Simulation summary

| crystal | symmetry | case | theory | remark | result |
|---|---|---|---|---|---|
| Ni2V2O7 | C2/c | - | PBEsol | not the ground state | formation energy from the elements -1.74 eV/atom |
| CaCdPH | P63mc | Lu incorporated on the Ca sublattice (Lu_Ca), sublattice concentration 1/8 | r2SCAN+SOC | doubtful | energy of substitution 1.05 eV |
| Ca4La | R-3m | neutral La vacancy, 35-atom cell | r2SCAN | - | DOS near E_F (about ±0.4 eV) 1.204 states/eV per atom |
| AuCu4(110) | I4/m | film thickness 4.1 Å | PBEsol | - | DOS near E_F (about ±0.2 eV) 0.277 states/eV per atom |
| Y3Si4 | Cmcm | neutral Si vacancy defect (Vac_Si) (next to 2 Si), 28-atom host supercell | PBEsol | - | DOS near E_F (about ±0.4 eV) 0.451 states/eV per atom |
| HfSnS4 | C2/c | sheet, 2 layers | LDA | - | E_vac − E_VBM 6.85 eV |
| W2Ir5Pt | Amm2 | neutral W vacancy defect (Vac_W) (site 1 of 2), relative to the pure elements, supercell of 32 atoms | MACE-MPA-0 (machine-learned potential) | - | formation energy 2.49 eV |
| CsKAgSb(110) | Ama2 | film thickness 12.8 Å | HSE06 | doubtful: the gap is so narrow that the bands may be crossed or inverted | calculated electronic band gap 0.10 eV |
| LaGaAl3(100) | I4mm | film thickness 8.5 Å | PET-OMAD-S (machine-learned potential) | - | surface energy σ 0.79 J m-2 |
| YSc5Ni2Zn4 | C2/m | - | MACE-MPA-0 (machine-learned potential) | - | formation energy from the elements -0.39 eV/atom |
| Ir3Co(100) | Imm2 | film thickness 6.7 Å | vdW-DF-C09 | - | DOS near E_F (about ±0.2 eV) 1.634 states/eV per atom; spin polarization around the Fermi energy -10.70 %; max. atomic spin moment m_s 1.661 Bohr magnetons |
| InSn2Sb | I-42d | (110) surface, 9.3 Å film | PBEsol | doubtful: the k-mesh, or the interpolation on it, may be too coarse | WF 4.14 eV |
| As2OS2 | C2/m | - | DSH | - | calculated electronic band gap 2.27 eV |
| TiMo2AlC2 | P63/mmc | Re substituting for Mo, 1 in 16 | LDA | - | DOS near E_F (about ±0.4 eV) 0.447 states/eV per atom |
| Sc4As3Se | Pm-3m | - | LDA | - | DOS near E_F (about ±0.4 eV) 0.276 states/eV per atom |
| MnAlSi(110) | I4mm | film thickness 6.4 Å | vdW-DF-C09 | - | max. atomic spin moment m_s 1.973 Bohr magnetons |
| Ni3Au2In2(0001) | R-3m | film thickness 20.0 Å | r2SCAN | - | DOS near E_F (about ±0.2 eV) 0.523 states/eV per atom |
| Mg6SiO8 | Fm-3m | neutral Mg vacancy defect (Vac_Mg), 60-atom host supercell | LDA | - | calculated largest energy gap near the Fermi level 4.819 eV; calculated HOMO-LUMO energy gap ΔE_HL 0.000 eV |
| InGa2AlP2As2 | Fmm2 | - | GFN1-xTB (tight binding) | - | atomic volume 23.1 Å^3/atom |
| rhombohedral KNbO3 | R3m | Ca substituting for Nb, 1 in 7 | r2SCAN | - | net spin magnetic moment per cell 3 Bohr magnetons; max. atomic spin moment m_s 0.672 Bohr magnetons |
| HfNbTi3C5 | I4mm | - | r2SCAN+D3(BJ)-ATM+SOC | - | DOS near E_F (about ±0.2 eV) 0.209 states/eV per atom |
| HgZn2Te3 | I-4m2 | (100) surface, 4.4 Å film | PBEsol | - | calculated smallest valence-to-conduction band gap at the same k-point 1.665 eV |
| Sc3Zr | - | (0001) slab, thickness: approx. 8 Å | MGGAC | - | WF 4.02 eV |
| Y2Sc2O | P4/mmm | neutral antisite Sc on the Y sublattice (Sc_Y), relative to the pure elements, supercell of 30 atoms | rev-vdW-DF2 | doubtful: it includes the strain energy of another functional's geometry | formation energy 0.33 eV |